Calculated properties

formula & symmetry & case & theory & remark & E$_{vac}$ − E$_{VBM}$ [eV] & lab value \\
\hline
Ga$_{2}$SeS & - & freestanding sheet & DFT (PBEsol) & doubtful & 6.18 & - \\
BiInSb2Te6 & Cm & sheet, 1 layer & PBE+D3(BJ) & doubtful & 5.10 & - \\
SrAgSF & P4/nmm & (100) surface, 4.0 Å film & r2SCAN meta-GGA & - & 4.76 & - \\
RbAgHfTe3 & P21/m & (010) surface, 12.5 Å film & DFT (PBEsol) & - & 4.69 & - \\
LiPbOI & #12 & (010) face, 6.1 Å film & DFT (PBE) & - & 5.64 & - \\
HfSi$_{4}$C$_{5}$ & #82 & (100) face, 7.1 Å film & r2SCAN meta-GGA & - & 5.24 & - \\
rutile SnO$_{2}$ & - & (001) face, 6.4 Å film & HSE06@PBE & - & 8.35 & SnO2 (P42/mnm): ionisation energy 8.6 eV \\
Ga4SeS3 & Cm & sheet, 1 layer & HSE03 & doubtful & 6.54 & - \\